DFT results

When HfCl3 adsorbed on the Hf/N termination of HfN(100) is calculated with rev-vdW-DF2, the shortest bond from adsorbate Hf to surface N is 2.10 Å, the shortest bond from adsorbate Hf to surface Hf is 3.13 Å, the shortest bond from adsorbate Cl to surface Hf is 2.61 Å and the longest Hf-Cl bond length within the adsorbate is 2.55 Å.
We ran vdW-DF2 on Hf(NMe2)4 adsorbed on bare TiN(100) (molecular adsorption, coverage 0.86 nm⁻²) and found that its shortest bond from adsorbate Hf to surface N is 2.37 Å.